Calculated properties

At the HSE06 at r2SCAN's lattice level, interstitial C in monoclinic ZrO2 [P21/c] (charge +4, C1 symmetry) (remark: the structure may be metastable in r2SCAN) shows a mean C–O distance (defect C to 3 O neighbours) of 1.277 angstrom.
At the HSE06 at r2SCAN's lattice level, C on the O site (C_O) in β-Ga2O3 (charge state +4, 4-fold coordinated Ga site and 3-fold coordinated O site, C1 symmetry) (remark: further local modes may be missing) shows an average C–O bond length (3 bonds of the defect C, 80-site supercell, single k-point) of 1.281 angstrom.
According to HSE06 at r2SCAN's lattice, a vacancy–C defect pair (v_Al–C_Al) in α-Al2O3 (q = -3, point group C3) has a mean C–O distance (defect C to 3 O neighbours) of 1.378 angstrom.
At the PBEsol at r2SCAN's lattice level, C on O's site next to Sr on Hf's site in monoclinic HfO2 [P21/c] (charge +4, at a 3-fold site of O, C1 symmetry) shows a mean C–O distance (defect C to 3 O neighbours) of 1.291 angstrom.